Calculated properties

Compound  Space group  System  Method  Remark  Result
near-interfacial V_O defect containing 2 added F atoms, a-HfO$_2$ on a-In$_2$O$_3$  -  2.4 Å from interface 1 on the amorphous In$_2$O$_3$ side  HSE06  one site in one model; a lower structure may be missing; not checked against measurements  E$_b$ relative to 2 free F atoms (positive if bound), E$_F$ at the VBM of a-In$_2$O$_3$ 3.92 eV; passivation energy gain relative to 2 free F atoms (positive = bound), for a midgap Fermi level in a-In$_2$O$_3$ 5.96 eV; −ΔE for the capture of 2 free F atoms, E$_F$ at the CBM of a-In$_2$O$_3$ 8.00 eV
CH$_2$C(C)CH* + O* → CH$_2$C(C)C* + OH* on Ru(0001)  -  -  r²SCAN+rVV10//rev-vdW-DF2  the same calculation in rev-vdW-DF2 missed its lab check  E$_{act}$ vs. separately adsorbed reactants 1.95 eV
the gas-phase dissociative ionization e⁻ + AlCl(SMe) → AlCl + SMe⁺ + 2 e⁻  -  -  B2GP-PLYP-D3(BJ)//ωB97X-D3(BJ)  not checked against measurements  thermochemical reaction threshold ΔE(0 K) 10.93 eV
amorphous organosilicate dielectric (SiCOH) with a CH$_2$ bridge fraction of 0.25 (model composition Si$_{32}$C$_{16}$O$_{48}$H$_{32}$)  -  one NH3 molecule, at the bottleneck of one simulation cell, within a ring of 9 Si, 3 C and 6 O, centered 2.07 Å from the nearest atom of the unperturbed glass, shortest contact H···O 1.94 Å  rev-vdW-DF2 on r²SCAN+rVV10 geometries  not checked against measurements; the glass is a bond-switching model  permeation barrier (highest point on the lowest-barrier path through the glass, relative to the free gas) 0.45 eV; overall diffusion barrier along the optimal minimum-energy path (MEP) through the glass, referenced to the lowest-energy site 0.91 eV
amorphous In-Zn mixed oxide with a molar In-to-Zn ratio of 1:1  -  11 O atoms (those within 4 Å of the defect) at interstitial H (charge -1; as H on metal; nearest metals Zn at 1.8 Å, In at 1.9 Å, Zn at 2.0 Å, Zn at 3.0 Å and In at 3.1 Å)  r2SCAN  not checked against measurements; a learned potential made the glass; it may ionize in a larger cell; usually not the lowest form at this charge; without the cell's charged background, about 0.2 eV higher per unit of positive charge  mean initial-state ΔE$_B$(O 1s) relative to the same atoms with no defect -0.14 eV
the reaction SiI2N(C(CH3)(NCH3))(CH3)* → Me-amd* + SiI2* on Si-terminated MnP-type RhSi(011) (axes b < a < c)  -  Me-amd: N,N'-dimethylacetamidinate  RPBE//rev-vdW-DF2  -  transition-state energy relative to the adsorbed reactant 0.53 eV
gas-phase dissociative electron attachment e⁻ + c-C4F8O → C4F7O⁻ (SMILES F[C]1OC(F)(F)C(F)(F)C1(F)F) + F  -  parent molecule: octafluorotetrahydrofuran  B2GP-PLYP-D3(BJ)//ωB97X-D3(BJ)  not checked against measurements  thermochemical reaction threshold ΔE(0 K) 2.85 eV
OsAl  Pm-3m  interstitial C, under 1 bar each of CH4 and H2, if no compound forms  RPBE on rescaled r²SCAN geometries  not checked against measurements  log10 of the carbon solubility (atoms per host atom) at 100 °C -30.1; log10 of the carbon solubility (atoms per host atom) at 400 °C -14.3; log10 of the carbon solubility (atoms per host atom) at 800 °C -6.8
nonpolar orthorhombic Pbcn polymorph of HfO$_2$ in which La occupies 6.25% and Sc occupies 6.25% of the metal sites while vacancies on 3.12% of the O sites maintain electroneutrality  -  cell and ions relaxed to zero stress, single Hf$_{28}$La$_2$Sc$_2$O$_{62}$ SQS cell  HSE06 on r²SCAN+rVV10 geometries  not checked against measurements  E$_{HOMO}$ − E$_{HOMO}$(polar Pca2_1 phase), anion-aligned -0.38 eV; CBM relative to the polar Pca21 phase's CBM, anion-aligned -0.39 eV
clean C54 TiSi$_2$(001) surface  -  Cl atom (in C2H6AlCl; bonded to Al, and to Ti of the surface) of reacted AlMe2Cl (inserted into a surface bond), adsorbed at a surface density of 0.64 × 10¹⁴ per cm²  PBEsol ΔSCF on r²SCAN+rVV10 geometries  not checked against measurements; the thin slab distorts; the surface is metastable, as it has a lower form; other products may be lower  core-level Cl 2p3/2 binding-energy shift (relative to Cl bonded to Al in gaseous AlMe2Cl, after adding the adsorbate-free surface's work function) -2.34 eV
TiRh3  Pm-3m  r2SCAN structure  HSE06  -  Sharvin conductance per unit area through the (001) plane 0.935 ×10¹⁵ S/m²; Sharvin conductance per unit area through the (110) plane 0.943 ×10¹⁵ S/m²; Sharvin conductance per unit area through the (111) plane 0.980 ×10¹⁵ S/m²
polar orthorhombic (Pca21) Hf0.5Zr0.5O2 with Mn on 6.25% of the cation sites and compensating vacancies on 3.12% of the O sites  -  stress-free, one quasi-random Hf15Zr15Mn2O62 cell, uniform polarization reversal with oxygen crossing the cation planes, through Pbcm  r²SCAN+rVV10  -  V/N$_{cation}$ at the transition state 32.93 Å3; calculated energy gap (at the transition state) 2.27 eV
gaseous GaMe2(NMe2)  -  name: (dimethylamido)dimethylgallium  r²SCAN-D4//ωB97X-D3(BJ)  not checked against measurements; the ion is at best metastable  adiabatic electron affinity (AEA) -0.07 eV; negative-ion vertical detachment energy 0.67 eV
amorphous In-Ga oxide (In:Ga = 1:5)  -  O atom (neighbours Ga at 1.84 Å (which has 4 O), Ga at 1.92 Å (6 O), In at 2.14 Å (6 O); 2.31 Å from the defect) at interstitial H (charge 0; as H on metal; nearest metals Ga at 2.2 Å, In at 2.8 Å, Ga at 2.8 Å, Ga at 3.0 Å and Ga at 3.1 Å)  LAK on r²SCAN geometries  a learned potential made the glass; the structure isn't a minimum in HSE06; this form is never the stable one in HSE06  s-orbital spin population in the atom's PAW sphere 0.004 electrons; p-orbital spin population in the atom's PAW sphere 0.053 electrons
a rearranged form of bare β-Ga2O3(010), after replacing 10.2 O per nm² by 2 F each  -  1.37 nm² cell  HSE06//r²SCAN+rVV10  a rebuilt layer, which a real surface needn't reach  change in vacuum level on surface modification, aligned to the potential in the slab interior 0.89 eV
InGaZnO$_4$ in the amorphous phase  -  O atom (bonded to 1 In, 1 Ga and 1 Zn; 3.20 Å from the defect) at an O vacancy holding one H (charge +1; as H on metal; the missing O was bonded to 2 Ga and 1 Zn; nearest metals Ga at 1.8 Å, Zn at 2.0 Å, Ga at 2.8 Å, Zn at 3.2 Å and In at 3.3 Å)  HSE06 on r²SCAN geometries  such values missed their lab check; a learned potential made the glass  ¹⁷O C_Q 4.57 MHz
amorphous HfO$_2$ with 6.7 OH/nm²  -  reaction C4H12NOSi* + H2O → C4H13NOSi + OH* at a full inhibitor layer of bis(dimethylamino)dimethylsilane (bound by SiMe2(NMe2)2 + H* → SiC4H12N* + C2H7N; 1.7 per nm²), at a gas pressure of 10 Pa, in a 1.19 nm² simulation cell  transition-state theory on r²SCAN+rVV10  this method missed its lab check on layers' densities and losses; one patch of a glass that a learned potential made  log10 of the reaction probability at 250 °C -6.6
alpha-Al$_2$O$_3$  R$\bar{3}$c  interstitial nitrogen (N$_\text{i}$), lowest-energy configuration for each charge state  HSE06  the supercell may bias an open shell's anisotropy; not checked against measurements  formation energy sensitivity to equibiaxial tensile strain in the (001) plane for the defect with charge 0, ∂E$_{form}$/∂ε -306 meV/%; strain derivative of the defect formation energy for uniaxial stress along [100] (tensile strain positive), charge state 0, minimum over defect orientations -186 meV/%; dE_f/dε for uniaxial stress ∥ [100] (ε > 0 in tension, q = 0, max. over orientations) -66 meV/%
rutile SnO2  P42/mnm  In on Sn's site  HSE06  a lower state may be missing; not checked against measurements  full width at half maximum of the emission band at room temperature for electron capture at charge 0 0.69 eV
the gas-phase protolysis Ru(CH3)Cp(CO)2 + HI → RuCpI(CO)2 + CH4  -  -  ωB97X-D3(BJ)  -  d(Ru–I) of the new bond in the first product 2.65 angstrom; Mayer bond order (MBO) of the newly formed Ru–I bond in the first product 0.92; Hirshfeld atomic charge of ruthenium in product 1 0.29 e; H-C distance (new bond, second product) 1.10 angstrom; Mayer bond order between the newly bonded H and C atoms in the second product 1.00
aqueous-phase scission of the germanium–oxygen bond in GeCl$_3$-OGeH$_3$ (a molecular model for GeO$_2$) by H$_3$PO$_4$  -  plus 3 explicit H2O, etchant conc. 1 M, proceeding associatively  PBE0-D3(BJ)/SMD//B3LYP-D4  this method missed its lab check; the change with temperature is unreliable  log10 of the Eyring rate constant per bond (s⁻¹) at 80 °C and 1 M etchant 2.5; log10 of the Eyring rate constant per bond (s⁻¹) at 160 °C and 1 M etchant 2.3
cyclo[C(CH$_2$CH$_3$)(O)CHCHCHCH]* → EtCp* + O* on Rh(111)  -  -  rev-vdW-DF2  -  C-O bond length in the transition state (breaking bond) 1.93 angstrom; magnitude of the TS imaginary frequency with the slab atoms held fixed 340 cm⁻¹; net QTAIM charge on the adsorbate in the transition state -0.66 e; ZPE difference between transition state and initial state -0.04 eV
gas-phase reaction SeH(OtBu) → SeH + OtBu  -  -  a collision-limit estimate on ωB97M-V//PBE0-D3(BJ)  not checked against measurements  upper-bound log10 k(p→∞) at 200 °C, with k in s⁻¹ -5.7; upper-bound log10 k(p→∞) at 300 °C, with k in s⁻¹ -1.7; upper-bound log10 k(p→∞) at 400 °C, with k in s⁻¹ 1.2
(001) SnF$_4$  -  reaction Sn(CH3)* + F* + Al(CH3)3(g) → Sn(CH3)2* + AlF(CH3)2(g) at a top Sn atom (originally bonded to 6 F), 1.65 nm² supercell  ωB97M-V//r²SCAN+rVV10  not checked against measurements; a state may be metastable  ligand uptake energy (negative = exothermic) -0.19 eV
dissociation of adsorbed CH$_2$CHCHCH into CHCHCHCH* and H* on Si-terminated t-MoSi$_2$(112) (tetragonal)  -  -  harmonic transition-state theory on rev-vdW-DF2  this method missed its lab check on barriers; the surface itself rearranges  log10 of the forward rate coefficient in s⁻¹ at 200 °C -1.8; log10 of the forward rate coefficient in s⁻¹ at 300 °C 0.8; log10 of the forward rate coefficient in s⁻¹ at 400 °C 2.6; log10 of the reverse rate constant in s⁻¹ at 300 °C, per site at unit coverages 2.9
monoclinic P21/c HfO$_2$ co-doped with Lu (12.5%) and Nb (12.5%) on the cation sublattice  -  cell and ions relaxed to zero stress, single Hf$_{24}$Lu$_4$Nb$_4$O$_{64}$ SQS cell  HSE06  -  direction-averaged clamped-strain static permittivity 18.6; smallest principal component of the clamped static dielectric tensor 15.3; intermediate principal static κ at fixed strain 19.2; largest principal static relative permittivity ε^S 21.4
surface reaction CH$_3$CH$_2$CH$_2$_ads → CH$_3$CHCH$_2$_ads + H_ads on single-crystal Mo(321)  -  -  harmonic transition-state theory on optB88-vdW//rev-vdW-DF2  the same calculation in rev-vdW-DF2 missed its lab check on barriers  log10 of the forward rate coefficient in s⁻¹ at 200 °C 12.0; log10 of the forward rate coefficient in s⁻¹ at 300 °C 12.2; log10 of the forward rate coefficient in s⁻¹ at 400 °C 12.3; log10 of the reverse rate constant in s⁻¹ at 300 °C, per site at unit coverages 8.4
baddeleyite (ZrO$_2$)  -  magnesium-vacancy pair (MgZr–VO), charge 0, on the O site with 3 Zr at 2.05 to 2.16 Å, atom: Mg with 6 O at 2.03 to 2.28 Å, part of the defect  HSE06 ΔSCF on r²SCAN geometries  such values missed their lab check, which had only other elements; the frozen core may make Mg's shifts 10 to 20% too large  Mg 2p core-level shift with respect to Mg_Zr in the -2 charge state 0.41 eV
gaseous AlMe2(NiPr2)⁺  -  doublet, cation of: (diisopropylamido)dimethylaluminium  ωB97X-D3(BJ)  -  Hirshfeld atomic charge of Al 0.60 e; charge per CH3 ligand (Hirshfeld) -0.11 e; Hirshfeld charge on the diisopropylamido ligand 0.62 e; Hirshfeld atomic spin population of aluminum 0.03; Hirshfeld spin population ρ$_{spin}$ of each coordinated methyl group 0.02; Hirshfeld spin population on the diisopropylamido ligand 0.94
otherwise H-covered Ge0.875Sn0.125(001)-2×1, strained to the lattice of Ge (−1.9%)  -  reaction Cl* + H* → HCl(g) (recombinative desorption) at neighbouring atoms of two dimers in one row (Ge-Cl and Ge-H), 2.56 nm² cell  rev-vdW-DF2//r²SCAN+rVV10  r2SCAN+rVV10 missed its lab check on barriers; one random arrangement of the alloy; the saddle may be that of another motion  E$_a$ 1.65 eV; reverse activation energy from the adsorbed products 0.02 eV; overall energy barrier including desorption (largest rise from any state to a later one) 1.72 eV
In-Ga-Zn oxide (amorphous, 3:2:1 metal atomic ratio)  -  Zn atom (bonded to 4 O; to 5 O without the defect; 3.18 Å from the defect) at an O vacancy holding two H (charge +2; as one H on metal and a hydroxyl; the missing O was bonded to 2 In and 1 Zn; nearest metals In at 1.9 Å, Zn at 2.3 Å, In at 2.6 Å, Ga at 2.9 Å and Ga at 3.3 Å)  LAK on r²SCAN geometries  such values missed their lab check; a learned potential made the glass  ⁶⁷Zn quadrupolar coupling constant C_Q 12.5 MHz
3C-SiC  -  chlorine-on-carbon substitution (ClC), charge +1, defect conc. 1E20 cm-3, w/o free-carrier scattering  HSE06 (partly with r²SCAN force constants) + T-matrix and Boltzmann transport  the same calculation in r2SCAN missed its lab check on dopants that give free carriers; the defect's scattering is probably a little low; from a small supercell, whose images affect the defect strongly  average defect scattering rate of 2 THz phonons from the force-constant difference alone 0.18 ns⁻¹; average defect scattering rate of 3 THz phonons from the force-constant difference alone 1.3 ns⁻¹; average defect scattering rate of 4 THz phonons from the force-constant difference alone 6.6 ns⁻¹; average defect scattering rate of 6 THz phonons from the force-constant difference alone 240 ns⁻¹; average defect scattering rate of 8 THz phonons from the force-constant difference alone 110 ns⁻¹; average defect scattering rate of 12 THz phonons from the force-constant difference alone 110 ns⁻¹